When KNa5Au2O2 [I4/mmm] is calculated with GGA-PBE (remark: doubtful: the cell and its end members may not have kept one structure), the ΔE_mix vs. Pm-3m K3AuO and Pm-3m Na3AuO is 21.09 meV per atom.